With RPBE//r2SCAN+rVV10, we obtain for the etch step (*O)SiF3 + HF(g) + HF(g) → *OH + HF(g) + SiF4(g) (HF breaking the last Si-O back bond, with a second HF as the proton's relay; once the site has reacted with 2 HF) on α-quartz SiO2(10-10) with 7.6 vicinal silanols per nm² (1.31 nm² cell) (remark: r2SCAN+rVV10 missed its lab check on barriers; a higher saddle may lie on the way; the saddle covers only a later part of the step; the saddle covers only part of the step) a reverse barrier height measured from the adsorbed product state of 2.08 eV.